- VTaO4 (Cmmm), (010) surface, 10.0 Å film: DFT-PBEsol nearest-neighbor distance averaged over all atoms 1.937 Å, slab thickness between the outermost nuclei 9.222 Å, minimum nearest-neighbour distance 1.854 Å
- AlAu2Mn (Fm-3m, #225), (110)-oriented surface, 8.9 Å thick: DFT-PBEsol nearest-neighbor distance averaged over all atoms 2.710 Å, slab thickness between the outermost nuclei 6.798 Å, minimum nearest-neighbour distance 2.690 Å
- rock-salt YSb (Fm-3m), (110) surface, 6.5 Å film: DFT-r2SCAN (remark: doubtful: it includes the strain energy of another functional's geometry) surface formation energy 1.20 J m⁻²
- 2H-SnS2, 2D slab, thickness 1 layer: PBE+D3(BJ) nearest-neighbor distance averaged over all atoms 2.583 Å, distance between the outermost atomic planes 2.970 Å, unit-cell edge length a 3.661 Å
- MoSeTe (P-3m1, #164): r²SCAN+D3(BJ) V/N 22.9 Å³ per atom
- InAlGaN3 (P3m1, #156), C_N center (next to 3 Ga and 3 In), 16.7% C-doped: DFT-PBE (remark: doubtful) total spin moment ms of the cell 0.205 Bohr magnetons, maximum site-projected spin moment 0.056 Bohr magnetons
- BiSb3O4Br4, Pb_Sb center (site 2 of 2) in a sheet, 1 out of 6: DFT-PBEsol calculated widest gap in the density of states around EF 1.750 eV, calculated HOMO-LUMO gap 0.000 eV
- layered MnLi2O3 (C2/m, #12), Cd_Li center (site 2 of 3), 1 out of 12: DFT (LDA) unit-cell edge length a 4.892 Å, cell length b 8.468 Å, c-axis lattice parameter 5.069 Å, mean distance between the dopant and its 6 nearest neighbours 2.172 Å, atomic volume change ΔΩ/Ω0 5.501 %
- NbTi2N3 (I4/mmm, #139), (001)-oriented surface, 12.9 Å thick: DFT-PBE mean density of states in a window of roughly ±0.2 eV centred on EF 0.484 states/eV per atom
- paraguanajuatite (Bi2Se3), 2D slab, thickness 1 layer: SevenNet-l3i5+D3(BJ) (machine-learned potential) energy of cleavage 0.39 J m⁻²
- chalcopyrite ZnGeAs2, (110)-oriented surface, 4.1 Å thick: DFT-PBE surface formation energy 0.46 J m⁻²
- MoNb2TiN4 (P-6m2, #187), neutral Va_N center (next to 3 Mo and 3 Nb), supercell size: 32 atoms, reference: pure elements: SevenNet-0 (machine-learned potential) formation energy 2.15 eV